## amorphous InGaZnO4, H atom (neighbours Zn at 1.78 Å (which has 3 O), In at 1.92 Å (5 O); nearest O at 2.59 and 2.71 Å) at an O vacancy holding one H (charge 0; as H on metal; the missing O was bonded to 1 In, 1 Ga and 2 Zn; nearest metals Ga at 2.0 Å, Zn at 2.2 Å, In at 2.3 Å, Zn at 2.4 Å and In at 3.5 Å)
r²SCAN results
remark: a learned potential made the glass; it may ionize in a larger cell; this form is never the stable one in HSE06
s-orbital spin population in the atom's PAW sphere: 0.017 electrons

## gas-phase dissociative electron attachment e⁻ + Ru(CO)3(NCMe) → Ru(CO)2(NCMe)⁻ + CO, NCMe: acetonitrile
B2GP-PLYP-D3(BJ)//ωB97X-D3(BJ) results
remark: not checked against measurements
thermodynamic energy threshold E_thr at 0 K: 0.37 eV

## protolytic equilibrium [Zr(C4H3O6)(OH)(H2O)4] ⇌ H⁺ + [Zr(C4H3O6)(OH)2(H2O)2]⁻ + H2O in aqueous medium, ligand, in any protonation state: L-tartrate
ωB97M-V/SMD//B3LYP-D4 with 12 explicit outer waters results
remark: this method missed its lab check; the method's mean absolute error on like measurements is 1.6 log units
negative base-10 logarithm of the acid dissociation constant at 25 °C: 4.2
standard-state reaction Gibbs free energy (25 °C): 24.0 kJ/mol

## α-cristobalite SiO2(101) with 4.9 single silanols per nm², band of the O-H stretch of OH bonded to Si (one mode per cell) at the reacting site before the step O-SiMe3* + GaMe3 → O-GaMe2* + SiMe4 (earlier: SiMe3(NMe2) binds at O-H and loses NMe2 as HNMe2), 1.6 nm² cell
GGA-PBEsol results
remark: such values missed their lab check in r2SCAN+rVV10
harmonic vibrational frequency: 3651 cm-1